| formula | symmetry | system | theory | remark | result |
|---|---|---|---|---|---|
| scheelite-type barium molybdate | I4_1/a, #88 | Gd dopant on a Mo site, substituted fraction x = 1/4 | PBEsol | - | c 12.41 Å; mean dopant-site bond length (CN = 4) 2.124 Å; relative change in mean atomic volume 2.216 % |
| AsCuGa2Se2 | I-4m2, #119 | Sn dopant on an As site, substituted fraction x = 1/9 | r2SCAN | doubtful | c 16.97 Å |
| rhombohedral bismuth ferrite | R3c, #161 | Ta dopant on a Bi site, substituted fraction x = 1/8 | r2SCAN | doubtful | c 13.95 Å |
| chalcopyrite BCuSe2 | I-42d, #122 | Bi dopant on a Se site, 25% Bi-doped | r2SCAN | - | c 9.821 Å; mean dopant-site bond length (CN = 2) 2.367 Å; relative change in mean atomic volume 9.286 % |
| silica | Pnnm, #58 | Ge dopant on a Si site, substituted fraction x = 1/16 | HSE06 | doubtful: two programs disagree under PBEsol | c 8.668 Å; mean dopant-site bond length (CN = 4) 1.726 Å |
| sodium bismuth titanate | P4mm, #99 | - | r2SCAN | doubtful | c 4.404 Å |
| zircon-type lutetium orthovanadate | - | P dopant on an O site, 12.5% P-doped | HSE06 | - | c 6.301 Å; mean shortest interatomic distance from the doping site 2.184 Å; relative change in mean atomic volume 14.49 % |
| CaBi2SnO6 | R3 | N substituting for O (4-fold site), 1 in 18 | r2SCAN | doubtful: the cells may differ in a second way, such as a distortion that only some of them made, so their differences needn't come from the stated change | c 14.93 Å; mean dopant-site bond length (CN = 4) 2.332 Å; relative change in mean atomic volume 1.788 % |
| O4Sn2Ti | P4_2/mbc, #135 | Cu dopant on a Sn site, substituted fraction x = 1/8 | r2SCAN | - | c 5.952 Å; mean dopant-site bond length (CN = 3) 1.882 Å; relative change in mean atomic volume -1.491 % |
| AgBaF5 | P-1, #2 | Br dopant on a F site (site 2 of 5), substituted fraction x = 1/20 | r2SCAN | - | c 7.870 Å; mean shortest interatomic distance from the doping site 2.358 Å; relative change in mean atomic volume 8.684 % |
| MnHfAs2O8 | I-4m2 | Cl substituting for O (2-fold site), 1 in 24 | HSE06 | not the ground state | c 6.174 Å; mean shortest interatomic distance from the doping site 2.391 Å; relative change in mean atomic volume 3.730 % |
| In2SSiTe2 | Fmm2, #42 | - | PBEsol | - | c 19.77 Å; density 5.505 g/cm³; ⟨d_NN⟩ 2.659 Å; average nearest-neighbor distance for silicon atoms 2.196 Å |
| 6R-tantalum diselenide | R3m, #160 | Cd dopant on a Ta site (site 1 of 2), substituted fraction x = 1/8 | r2SCAN+rVV10 | doubtful | c 38.02 Å |
| trigonal selenium | - | substitutional Cu atom, 3.7% Cu-doped | r2SCAN+rVV10 | - | c 4.991 Å; mean dopant-site bond length (CN = 2) 2.417 Å; relative change in mean atomic volume -3.661 % |
| BaNi3Ga2 | P-1 | Rb substituting for Ba, 1 in 4 | r2SCAN | doubtful: the cells may differ in a second way, such as a distortion that only some of them made, so their differences needn't come from the stated change | c 8.084 Å |
| Ag2BaBi2 | Cmme, #67 | In dopant on a Bi site (5-fold site), substituted fraction x = 1/12 | PBEsol | - | c 11.73 Å; mean dopant-site bond length (CN = 5) 2.735 Å; relative change in mean atomic volume -0.691 % |
| Nb5Te4 | I4/m | Sn substituting for Nb (12-fold site), 1 in 15 | r2SCAN | - | c 3.796 Å; mean dopant-site bond length (CN = 12) 2.973 Å; relative change in mean atomic volume 4.710 % |
| nickel aluminate | I4_1/amd, #141 | Mo dopant on an Al site, substituted fraction x = 1/8 | PBEsol | doubtful | c 8.111 Å; mean dopant-site bond length (CN = 6) 2.046 Å; relative change in mean atomic volume 2.055 % |
| beta-lithium aluminum hydride | - | - | r2SCAN | doubtful | c 10.28 Å |
| Au3Ga4SbSr2 | C222, #21 | - | PBEsol | - | c 10.97 Å |
| CdNa2S4Sn | I-4, #82 | Sr dopant on a Na site (site 2 of 2), substituted fraction x = 1/8 | r2SCAN | doubtful | c 9.518 Å |
| tetragonal platinum(II) sulfide | - | Mg dopant on a Pt site, 25% Mg-doped | HSE06 | - | c 6.200 Å; mean dopant-site bond length (CN = 4) 2.445 Å; relative change in mean atomic volume 5.193 % |
| HfO8Ti2W | P-4m2, #115 | N dopant on an O site (next to 1 Ti and 2 W), 6.25% N-doped | r2SCAN | doubtful: the cells may differ in a second way, such as a distortion that only some of them made, so their differences needn't come from the stated change | c 9.609 Å; mean dopant-site bond length (CN = 3) 1.938 Å; relative change in mean atomic volume 2.765 % |
| Co2Hf2Zn | Immm, #71 | - | r2SCAN | doubtful | c 7.314 Å |
| AgBS2 | R3c, #161 | K dopant on an Ag site, substituted fraction x = 1/6 | PBEsol | - | c 7.359 Å; mean dopant-site bond length (CN = 3) 3.101 Å; relative change in mean atomic volume 5.753 % |
| calcium nickel nitride | P4_2/mmc, #131 | Mg dopant on a Ni site, substituted fraction x = 1/8 | r2SCAN | - | c 6.900 Å; mean dopant-site bond length (CN = 2) 1.914 Å; relative change in mean atomic volume 2.378 % |
| CsCdAs3O6 | R3 | F substituting for O (next to 1 As), 16.7% F | PBEsol | - | c 7.860 Å |
| Ta2VO6 | P42/mnm | Si substituting for O (site 1 of 2), 1 in 24 | r2SCAN | not the ground state | c 9.151 Å; mean dopant-site bond length (CN = 3) 2.170 Å; relative change in mean atomic volume 1.415 % |
| vanadyl molybdate | P4/n, #85 | W dopant on a Mo site, substituted fraction x = 1/4 | PBEsol | doubtful | c 4.436 Å |
| AgNi2Sn4 | C2/m, #12 | - | r2SCAN | - | c 9.263 Å; density 8.377 g/cm³; ⟨d_NN⟩ 2.635 Å; average distance from Ag to its 8 nearest neighbors 2.849 Å |
| cinnabar-type mercury selenide | - | Cu dopant on a Hg site, substituted fraction x = 1/12 | r2SCAN | - | c 9.879 Å; mean dopant-site bond length (CN = 2) 2.394 Å; relative change in mean atomic volume -4.740 % |
| YPd5Al2 | Fmmm | Ga substituting for Al, 1 in 8 | r2SCAN | - | c 14.89 Å; mean dopant-site bond length (CN = 12) 2.699 Å; relative change in mean atomic volume 0.098 % |